Calculated properties

crystal	system	theory	remark	result
P42/nmc-phase HfO₂ with 6.25% Al and 6.25% Sc cation substitution, compensated by vacancies on 3.12% of the O sites	fully relaxed, single Hf₂₈Al₂Sc₂O₆₂ SQS	HSE06	the same calculation in r2SCAN+rVV10 missed its lab check; the tetragonal cell is distorted, and is tetragonal only on average	mean static permittivity (at fixed strain) 25.0; lowest principal static permittivity (at fixed strain) 21.2; middle principal static permittivity (at fixed strain) 26.2; highest principal static permittivity (at fixed strain) 27.7
monoclinic P21/c ZrO₂ doped with 6.25% Ge on the cation sites	film constrained in plane to the (001) net of the polar phase, biaxially strained by -2%, own lowest-energy orientation, alloy modeled by one Zr₃₀Ge₂O₆₄ SQS	LDA	not checked against measurements	mean static permittivity (at fixed strain) 18.8; static permittivity normal to the film (at fixed strain, with its long axis along the film's normal and its twofold axis in the film's plane) 15.9; mean optical permittivity 5.30; lowest principal static permittivity (at fixed strain) 15.7; middle principal static permittivity (at fixed strain) 19.8; highest principal static permittivity (at fixed strain) 20.9
monoclinic (P21/c) HfO2 with Si on 6.25% of the cation sites	clamped to the polar phase's (111) plane at -1% biaxial strain, in its own lowest orientation, one quasi-random Hf30Si2O64 cell	PBEsol	not checked against measurements; the monoclinic phase is strongly distorted	mean static permittivity (at fixed strain) 22.5; static permittivity normal to the film (at fixed strain, with its long axis at about 55° to the film's normal, its twofold axis at about 55° to the film's normal and the normal within its acute angle) 20.3; mean optical permittivity 4.87; lowest principal static permittivity (at fixed strain) 15.9; middle principal static permittivity (at fixed strain) 22.0; highest principal static permittivity (at fixed strain) 29.5
rutile TiO₂ supercell (8 formula units) with 1 Lu and 1 Ta substituting for Ti atoms	Cm symmetry, lowest in energy of the configurations tested, zero-stress cell, axes as in ideal rutile (a ≤ b), single domain at constant strain and 0 K	LDA	the same calculation in r2SCAN+rVV10 missed its lab check; functionals disagree over twofold along one direction; the cell is polar, so this may be a frozen ferroelectric's response; undoped rutile TiO2 comes out much too soft	mean static permittivity 132; static permittivity along a 146; static permittivity along b 146; static permittivity along c 105